Computed values

Compound	Space group	Functional	Result
orthorhombic AuPtNaO4	Imma	DFT (r2SCAN)	shortest Pt–O distance 2.01 angstrom; shortest Au–O distance 2.06 angstrom; shortest Na–O distance 2.22 angstrom
monoclinic TiCr2Li2S6	C2/m	DFT (r2SCAN)	shortest Cr–S distance 2.41 angstrom; shortest Ti–S distance 2.43 angstrom; shortest Li–S distance 2.59 angstrom
monoclinic ZnFe2P2O8	C2/c	r²SCAN+U	shortest P–O distance 1.52 angstrom; shortest Fe–O distance 1.97 angstrom; shortest Zn–O distance 2.05 angstrom
monoclinic RuCo2La8	C2/m	DFT (r2SCAN)	shortest La–Co distance 2.52 angstrom; shortest La–Ru distance 2.70 angstrom